First-principles data

Crystal & Symmetry & System & Theory & Result \\
\hline
Ca2RuCoSn4 intermetallic & Amm2 & ε_biax = +1.5% in the (001) plane & DFT (PBEsol) & E_strain 5.118 meV atom⁻¹; direction-averaged in-plane stress σip (positive for tension) 2.522 GPa \\
ordered Mg0.5Zn0.5S0.5Se0.5 & Pm & ε_biax = -1.6% in the (001) plane & PET-MAD-S 1.6+D3(BJ) (machine-learned potential) & E_strain 4.063 meV atom⁻¹; direction-averaged in-plane stress σip (positive for tension) -1.828 GPa \\
cobalt ruthenium nickel silicide (Co3RuNi4Si4) & P-1 & ε_biax = +1% in the (100) plane & MACE-MPA-0 (machine-learned potential) & E_strain 2.197 meV atom⁻¹; direction-averaged in-plane stress σip (positive for tension) 3.106 GPa \\
Ba2AgSbO6 & I4/m & under uniaxial strain of -1.2% in the [001] direction & DFT (PBEsol) & E_strain 0.492 meV atom⁻¹; σ (uniaxial, tension positive) -0.909 GPa \\